the reaction HI* + Cl* → HCl* + I* on Mo(110) precovered with 8.9 Cl per nm², 1.12 nm² cell by optB88-vdW//rev-vdW-DF2 (remark: the same calculation in rev-vdW-DF2 missed its lab check on clean surfaces' barriers; it binds differently on the clean surface) → TS energy shift, covered minus clean surface, gas-referenced 2.75 eV
elementary step CH3OH* → CH3O* + H* over Ru(0001) in the presence of 1.3 adsorbed PhEt molecules per nm², 1.59 nm² cell, PhEt: ethylbenzene by rev-vdW-DF2 (remark: this method missed its lab check on clean surfaces' barriers; the clean surface's cell may differ in width) → TS energy shift, covered minus clean surface, gas-referenced -0.06 eV
the reaction NH3* → NH2* + H* on Ir(111) precovered with 3.1 acac per nm², 1.61 nm² cell, acac: acetylacetonate by r²SCAN+rVV10//rev-vdW-DF2 (remark: the same calculation in rev-vdW-DF2 missed its lab check on clean surfaces' barriers; the layer has a lower arrangement that the search missed; the layer rearranges into a lower form than its reference; the search may have missed a lower arrangement of the layer; the clean surface's cell may differ in width) → TS energy shift, covered minus clean surface, gas-referenced 0.37 eV
the reaction MoBr2* → MoBr* + Br* on Si-terminated tetragonal MoSi2(112) precovered with 12.1 O per nm², 1.24 nm² cell by optB88-vdW//rev-vdW-DF2 (remark: the same calculation in rev-vdW-DF2 missed its lab check on clean surfaces' barriers; the layer has a lower arrangement that the search missed; the saddle has no imaginary mode on a rigid slab; the surface itself rearranges; may include a further rebuilding of the surface) → TS energy shift, covered minus clean surface, gas-referenced 2.07 eV
reaction Cu(acac)2* → Cu(acac)* + acac* on Al-terminated θ-CuAl2(001) precovered with 21.9 Cu per nm², 1.83 nm² cell, acac: acetylacetonate by rev-vdW-DF2 (remark: this method missed its lab check on clean surfaces' barriers; the barrier may be far too high, as the path may not begin at the reactant's lowest pose; the surface itself rearranges; counts from the reactant's rearranged layer; the layer is metastable; the clean surface's value is doubtful; it binds differently on the clean surface) → TS energy shift, covered minus clean surface, gas-referenced 1.11 eV
the reaction AlH3(N(CH3)3)* → AlH2(N(CH3)3)* + H* on Al/Ni-terminated NiAl(110) precovered with 1.8 (Cp) per nm², 1.64 nm² cell by RPBE//rev-vdW-DF2 (remark: the clean surface's cell may differ in width) → TS energy shift, covered minus clean surface, gas-referenced 0.32 eV
surface reaction SiH2Cl2(ads) → SiH2Cl(ads) + Cl(ads) on Ni/Si-terminated NiSi(111) with 2.6 Si adatoms per nm², simulation cell of 1.16 nm² in the surface plane by r²SCAN+rVV10//rev-vdW-DF2 (remark: the same calculation in rev-vdW-DF2 missed its lab check on clean surfaces' barriers; the clean surface's value is doubtful) → TS energy shift, covered minus clean surface, gas-referenced 0.71 eV
reaction Rh(cod)(Cp)* → Rh(cyclo[CH2CH2CHCHCH2CHCHCH])(Cp)* + H* on Rh(111) precovered with 5.7 NH per nm², 1.57 nm² cell, cod: 1,5-cyclooctadiene by r²SCAN+rVV10//rev-vdW-DF2 (remark: the same calculation in rev-vdW-DF2 missed its lab check on clean surfaces' barriers; the slab's lower magnetic state isn't used; it binds differently on the clean surface) → TS energy shift, covered minus clean surface, gas-referenced 1.00 eV